Simulation summary

| Compound | Symmetry | Case | Method | Remark | ΔEf [eV atom⁻¹] | experiment |
|---|---|---|---|---|---|---|
| tetragonal Mg2Zn3Se5 | No. 119 | - | WC | doubtful: it includes the strain energy of another functional's geometry | -0.86 | - |
| orthorhombic Si8C2Sn5Ge | No. 38 | - | DFT (r2SCAN) | - | 0.39 | - |
| hexagonal Ba5Zn6 | No. 187 | - | DFT (PBEsol) | - | -0.14 | - |
| monoclinic Ni3AgSn2Bi | No. 8 | - | PET-OMat-S (machine-learned potential) | - | -0.03 | - |
| orthorhombic Mg3HfTi2Pd6 | No. 65 | - | DFT (r2SCAN) | - | -0.65 | - |
| Cd2ZnSeSTe | Cm | - | DFT (PBEsol) | - | -0.48 | - |
| ThCu2P2 | P-3m1 | - | DFT (r2SCAN) | - | -0.88 | - |
| monoclinic PdPtOCl2 | No. 15 | - | MACE-MPA-0 (machine-learned potential) | doubtful: it relaxed to a cell whose proportions differ from the given one's by over 8% | -0.45 | - |
| Pt3Ni4Al7 | P4/mmm | - | hybrid DFT (HSE06) | - | -0.88 | - |
| orthorhombic GaAlSe3 | No. 36 | atomically thin sheet, 1-layer slab | DFT (LDA) | doubtful: it includes the strain energy of another functional's geometry | -0.68 | - |
| tetragonal La4YCu5 | No. 123 | - | BLYP | doubtful: it includes the strain energy of another functional's geometry | -0.17 | - |
| CoCu3Al4 | P4/mmm | - | r2SCAN+rVV10 | - | -0.30 | - |
| rhombohedral Hf7ZrV6Fe6W4 | No. 160 | - | MACE-MPA-0 (machine-learned potential) | - | -0.13 | - |
| Ti3Fe2Ru4Si3 | Imm2 | - | SevenNet-l3i5 (machine-learned potential) | - | -0.80 | - |
| orthorhombic Ga2PSb | No. 31 | - | PBEsol+D3(BJ) | - | -0.15 | - |
| hexagonal MgLuScB6 | No. 187 | - | hybrid DFT (HSE06) | - | -0.58 | - |
| monoclinic CdMg4ZnO6 | No. 8 | - | MACE-MPA-0+D3(BJ) (machine-learned potential) | - | -2.34 | - |
| InAl2Ga3Te3Se3 | Cm | - | r2SCAN+D3(BJ) | - | -0.57 | - |
| tetragonal ZnO | No. 108 | - | DFT (LDA) | doubtful: it includes the strain energy of another functional's geometry | -1.54 | ZnO (P63mc): formation enthalpy -348.28 kJ/mol (298.15 K) |
| triclinic Ca4Mg6Zn3In | No. 1 | - | hybrid DFT (HSE06) | - | -0.18 | - |
| Si2GeSn | Ama2 | - | r2SCAN-L | - | 0.17 | - |
| orthorhombic RuCo2Ni2RhAl6 | No. 25 | - | hybrid DFT (HSE06) | - | -0.82 | - |
| tetragonal Ti5AlSb2 | No. 140 | - | BEEF-vdW | doubtful: it includes the strain energy of another functional's geometry | -0.48 | - |
| monoclinic Sr3In4Al2 | No. 12 | - | DFT (r2SCAN) | - | -0.47 | - |
| monoclinic Sn3Ge2Se10 | No. 12 | - | rVV10 | - | -0.20 | - |
| triclinic Cd2As2O7 | No. 2 | - | LAK | doubtful: it includes the strain energy of another functional's geometry | -1.56 | - |
| monoclinic La2ScTiO6 | No. 14 | - | MACE-MPA-0 (machine-learned potential) | - | -3.53 | - |
| monoclinic Co4Al2SiGe3 | No. 8 | - | PET-OMat-S (machine-learned potential) | - | -0.35 | - |
| tetragonal RuIr4 | No. 87 | - | PET-OMAD-S (machine-learned potential) | - | -0.01 | - |
| tetragonal BaMgAg | No. 139 | - | PBEsol+D3(BJ) | doubtful: it includes the strain energy of another functional's geometry | -0.12 | - |
| chalcopyrite CdSiAs2 | - | - | hybrid DFT (HSE06) | - | -0.21 | formation enthalpy -74.5 kJ/mol |
| MgHgZnS3 | Imm2 | - | SCAN | doubtful: it includes the strain energy of another functional's geometry | -0.91 | - |